MoTi₂CN₂ (space group No. 156), at the lattice parameters of Ti₂HfCN₂ by r2SCAN → density of states within about 0.2 eV of the Fermi level 0.503 states/eV per atom
antiperovskite InLa₃N by PBE → density of states within about 0.2 eV of the Fermi level 0.526 states/eV per atom
MoTiC (space group No. 160), at the lattice parameters of WMoC by optB88-vdW → density of states within about 0.2 eV of the Fermi level 0.733 states/eV per atom, mean Fermi velocity 2.658 10⁵ m/s
TaMo2 (space group I4/mmm) by PBEsol → density of states within about 0.2 eV of the Fermi level 0.429 states/eV per atom, mean Fermi velocity 7.965 10⁵ m/s, shear modulus (Hill average) 116.6 GPa, Young's modulus (Hill average) 304.1 GPa, elastic constant C11 456.8 GPa, elastic constant C12 160.6 GPa
WSi (space group No. 221) by PBE → density of states within about 0.2 eV of the Fermi level 1.097 states/eV per atom, mean Fermi velocity 4.547 10⁵ m/s
ordered Nb₀.₅Ta₀.₅ (space group No. 221), at the lattice parameters of NbW by revPBE → density of states within about 0.2 eV of the Fermi level 1.401 states/eV per atom, mean Fermi velocity 5.587 10⁵ m/s
PtZn (space group No. 187), at the lattice parameters of LiPt by PW91 → density of states within about 0.2 eV of the Fermi level 0.493 states/eV per atom, mean Fermi velocity 7.245 10⁵ m/s, Drude plasma energy (mean over directions) 8.159 eV, Drude plasma energy (in the basal plane) 7.438 eV, Drude plasma energy (along c) 9.437 eV, resistivity times mean free path, ρλ (mean over directions) 6.929 10⁻¹⁶ Ω m²
TaTiC₂ (space group No. 166) by PBE → density of states within about 0.2 eV of the Fermi level 0.300 states/eV per atom, mean Fermi velocity 6.736 10⁵ m/s
A15 Mo₃Si, at the lattice parameters of Mo₃Ge by LDA → density of states within about 0.2 eV of the Fermi level 0.500 states/eV per atom
TiGeSi (space group No. 43) by PW91 → density of states within about 0.2 eV of the Fermi level 0.366 states/eV per atom
A15 SnNb₃ (space group No. 223) by LAK → density of states within about 0.2 eV of the Fermi level 1.297 states/eV per atom
TaHf2C3 (space group P-3m1) by PBE → density of states within about 0.2 eV of the Fermi level 0.232 states/eV per atom
NbRu2 (space group I4/mmm), on the lattice of MoRu2 by PW91 → density of states within about 0.2 eV of the Fermi level 0.904 states/eV per atom, mean Fermi velocity 4.115 10⁵ m/s
C15 V₂Ta (space group No. 227), +3% (001) biaxial strain by PBE → density of states within about 0.2 eV of the Fermi level 1.179 states/eV per atom
AlNaSi (space group No. 129), under 6 GPa pressure by r2SCAN+rVV10 → density of states within about 0.2 eV of the Fermi level 0.088 states/eV per atom
Al₃W₂ (space group No. 139) by LDA → density of states within about 0.2 eV of the Fermi level 0.480 states/eV per atom